1. Zn2Cd4SSe5 (space group P3m1, #156), biaxial ε_∥ = -0.5%, (0001) plane: r2SCAN meta-GGA hole effective mass m_h* harmonically averaged over directions 0.352 m_0, strain energy per atom 0.529 meV per atom, ⟨σ_∥⟩ (tension positive) -0.479 GPa
2. magnesium titanate (space group R-3, #148), in the MgSnO3 lattice: revPBE (remark: doubtful) hole effective mass m_h* harmonically averaged over directions 2.610 m_0
3. PbGe2Te3 (space group Immm, #71): GLLB-SC (remark: doubtful) hole effective mass m_h* harmonically averaged over directions 0.080 m_0
4. MnSbS3 (space group R-3), -1.6% biaxial strain in the (0001) plane: vdW-DF-C09 hole effective mass m_h* harmonically averaged over directions 1.291 m_0, maximum atom-resolved spin moment 2.533 μ_B
5. Ga3AlB4N4P4 (space group P-6m2, #187), +3% equibiaxial strain in (0001), other strain components zero: optB88-vdW (remark: doubtful) hole effective mass m_h* harmonically averaged over directions 1.185 m_0
6. niobium pentoxide (space group Pmmn, #59), biaxial ε_∥ = +2.25%, (010) plane: DFT (PBE) hole effective mass m_h* harmonically averaged over directions 2.116 m_0
7. In2GaAlO6 (space group P-6m2), +3% shear strain between [0001] and [11-20]: PW91 (remark: doubtful) hole effective mass m_h* harmonically averaged over directions 1.764 m_0
8. GaScO3 (space group R3c), +0.8% uniaxial strain along [11-20]: DFT (PBE) (remark: doubtful) hole effective mass m_h* harmonically averaged over directions 2.005 m_0
9. hafnium germanate (space group I41/a, #88), at a pressure of 10 GPa: LAK (remark: doubtful) hole effective mass m_h* harmonically averaged over directions 1.469 m_0
10. hexagonal boron nitride, +2% [1-100] uniaxial strain, lateral dimensions fixed: rev-vdW-DF2 (remark: doubtful) hole effective mass m_h* harmonically averaged over directions 0.959 m_0
11. Hf3S4Se2, free-standing 2D crystal, +1.5% in-plane biaxial strain: DFT (PBE) hole effective mass m_h* harmonically averaged over directions 0.230 m_0, strain energy per atom 4.017 meV per atom, average in-plane stress (tensile positive) 1.285 N/m
12. CdSnO2 (space group P4mm, #99): PBE+D3 hole effective mass m_h* harmonically averaged over directions 0.692 m_0